First-principles data

r²SCAN+rVV10 gives a free-standing (101) slab of tetragonal (P42/nmc) ZrO2 with 3 cation layers (indexing cell: 3.6 × 3.6 × 5.2 Å, surface substitution: O → 2 F, count on each face: 4 per 45 Å² cell) (remark: not checked against measurements) a relative energy of the parent bulk polymorph, referenced to bulk monoclinic P21/c of 60.9 meV per cation.
one-shot HSE06 on r²SCAN+rVV10 orbitals and geometries predicts that a free-standing (111) film of 5 cation layers cut from polar orthorhombic (Pca21) Hf0.5Zr0.5O2 (polar axis c, Hf and Zr in alternate planes, with 2 × (O replaced by NH) on each face per 45 Å² cell) (remark: not checked against measurements) has a relative energy of the parent bulk polymorph, referenced to bulk monoclinic P21/c of 66.1 meV per cation.
one-shot HSE06 on r²SCAN+rVV10 orbitals and geometries predicts that a free-standing (110) slab of tetragonal (P42/nmc) HfO2 with 6 cation layers (planes indexed using lattice constants 3.6, 3.6, 5.2 Å, after adsorption of 1 NH3 on each face of the 26 Å² cell) (remark: not checked against measurements) has a relative energy of the parent bulk polymorph, referenced to bulk monoclinic P21/c of 155.5 meV per cation.